First-principles data

| formula | system | theory | remark | ¹⁷O quadrupole coupling constant (C_Q) [MHz] |
|---|---|---|---|---|
| low-density amorphous structure of InGaZnO4 at 5.24 grams per cubic centimetre | O atom (bonded to 2 Ga and 1 Zn; 3.13 Å from the defect) at an O vacancy (charge 0; the missing O was bonded to 2 Ga and 1 Zn; nearest metals Ga at 1.6 Å, Ga at 1.7 Å, Zn at 2.6 Å, Ga at 3.3 Å and Zn at 3.5 Å) | HSE06 on r²SCAN geometries | such values missed their lab check; a learned potential made the glass | 5.61 |